Calculated properties

Calculations on rhombohedral PtRh [No. 166] (-1.6% biaxial strain in the (0001) plane) with DFT (PBEsol) yield a perpendicular strain ε⊥ along the (0001) normal of 1.419 %.

With PBE+D3(BJ), we obtain for trigonal Ga4S3Se [No. 156] (+1.2% biaxial strain in the (0001) plane) a perpendicular strain ε⊥ along the (0001) normal of -0.659 %.

Calculations on α-silicon nitride [No. 159] (-1% biaxial strain in the (0001) plane) with DFT (PBEsol) yield a perpendicular strain ε⊥ along the (0001) normal of 0.597 %.

With PBE+D3(BJ), we obtain for β-titanium tribromide (+1.2% biaxial strain in the (0001) plane) a perpendicular strain ε⊥ along the (0001) normal of -0.166 %.

Calculations on rhombohedral InN5Sc4 [No. 166] (+3% biaxial strain in the (0001) plane) with DFT (PBEsol) yield a perpendicular strain ε⊥ along the (0001) normal of -1.477 %.

With PBE+D3(BJ), we obtain for trigonal S4TiV [No. 164] (-2.4% biaxial strain in the (0001) plane) a perpendicular strain ε⊥ along the (0001) normal of 1.551 %.

With DFT (PBEsol), we obtain for 2H-SiC [P63mc] (+1.5% biaxial strain in the (0001) plane) a perpendicular strain ε⊥ along the (0001) normal of -0.305 %.

With PBE+D3(BJ), we obtain for rhombohedral SSb2Te2 [No. 160] (+0.5% biaxial strain in the (0001) plane) a perpendicular strain ε⊥ along the (0001) normal of -0.560 %.

Calculations on Sn3Ge3N8 [P-6] (-1% biaxial strain in the (0001) plane) with DFT (PBEsol) yield a perpendicular strain ε⊥ along the (0001) normal of 0.254 %.

Calculations on NiAgAl3 [P3m1] (+2.4% biaxial strain in the (0001) plane) with DFT (PBE) yield a perpendicular strain ε⊥ along the (0001) normal of -0.957 %.

With DFT (PBE), we obtain for rhombohedral Cu3Zn2 [No. 166] (+1.5% biaxial strain in the (0001) plane) a perpendicular strain ε⊥ along the (0001) normal of -1.460 %.

With PBE+D3(BJ), we obtain for VReS2Te2 [P-6m2] (-0.75% biaxial strain in the (0001) plane) a perpendicular strain ε⊥ along the (0001) normal of 0.373 %.

With DFT (PBEsol), we obtain for rhombohedral AlGaIn2O6 [No. 146] (+1.2% biaxial strain in the (0001) plane) a perpendicular strain ε⊥ along the (0001) normal of -1.033 %.

With PBE+D3(BJ), we obtain for trigonal CaI6Pb2 [No. 156] (-0.75% biaxial strain in the (0001) plane) a perpendicular strain ε⊥ along the (0001) normal of 0.663 %.

With DFT (PBE), we obtain for greenockite (cadmium sulfide) (+1.6% biaxial strain in the (0001) plane) a perpendicular strain ε⊥ along the (0001) normal of -1.397 %.

With DFT (PBEsol), we obtain for rhombohedral MnO8Sr3V [No. 160] (+3% biaxial strain in the (0001) plane) a perpendicular strain ε⊥ along the (0001) normal of -1.897 %.

With PBE+D3(BJ), we obtain for hexagonal MoSSe [No. 187] (-0.75% biaxial strain in the (0001) plane) a perpendicular strain ε⊥ along the (0001) normal of 0.283 %.

With DFT (PBEsol), we obtain for hexagonal Fe2GeSi [No. 187] (+2% biaxial strain in the (0001) plane) a perpendicular strain ε⊥ along the (0001) normal of -1.268 %.

With DFT (PBE), we obtain for CaMn2As2 [P-3m1] (+2% biaxial strain in the (0001) plane) a perpendicular strain ε⊥ along the (0001) normal of -1.026 %.

Calculations on trigonal S3SeZn4 [No. 156] (+2% biaxial strain in the (0001) plane) with DFT (PBE) yield a perpendicular strain ε⊥ along the (0001) normal of -1.154 %.

Calculations on trigonal Se5Ta2Te3W2 [No. 156] (-2.25% biaxial strain in the (0001) plane) with PBE+D3(BJ) yield a perpendicular strain ε⊥ along the (0001) normal of 1.371 %.

With r2SCAN+D3(BJ), we obtain for hexagonal Mo3S8Ta [No. 187] (-1.5% biaxial strain in the (0001) plane) a perpendicular strain ε⊥ along the (0001) normal of 0.500 %.

With r2SCAN meta-GGA, we obtain for CdHgSe2 [R3m] (-2% biaxial strain in the (0001) plane) a perpendicular strain ε⊥ along the (0001) normal of 1.863 %.

Calculations on trigonal Ge2SbScTe5 [No. 156] (+1.5% biaxial strain in the (0001) plane) with rev-vdW-DF2 yield a perpendicular strain ε⊥ along the (0001) normal of -1.237 %.

With PBE+D3(BJ), we obtain for nevskite (bismuth monoselenide) [No. 164] (+1.5% biaxial strain in the (0001) plane) a perpendicular strain ε⊥ along the (0001) normal of -1.766 %.

With DFT (PBEsol), we obtain for rhombohedral AlInN4Sc2 [No. 166] (-1.2% biaxial strain in the (0001) plane) a perpendicular strain ε⊥ along the (0001) normal of 0.587 %.

With PBE+D3(BJ), we obtain for hexagonal mercuric oxide (-1.5% biaxial strain in the (0001) plane) a perpendicular strain ε⊥ along the (0001) normal of 1.156 %.

With DFT (PBEsol), we obtain for rhombohedral Ge3O8Si [No. 148] (-2.4% biaxial strain in the (0001) plane) a perpendicular strain ε⊥ along the (0001) normal of 1.448 %.

With DFT (PBEsol), we obtain for layered lithium nickel oxide [No. 166] (-0.8% biaxial strain in the (0001) plane) a perpendicular strain ε⊥ along the (0001) normal of 0.580 %.

Calculations on rhombohedral C4Ti2WZr [No. 166] (-3% biaxial strain in the (0001) plane) with DFT (PBEsol) yield a perpendicular strain ε⊥ along the (0001) normal of 2.077 %.

With DFT (PBEsol), we obtain for rhombohedral yttrium orthoaluminate [No. 167] (+1.5% biaxial strain in the (0001) plane) a perpendicular strain ε⊥ along the (0001) normal of -0.741 %.

Calculations on rhombohedral MgO3Zn2 [No. 146] (+1.6% biaxial strain in the (0001) plane) with DFT (PBEsol) yield a perpendicular strain ε⊥ along the (0001) normal of -1.852 %.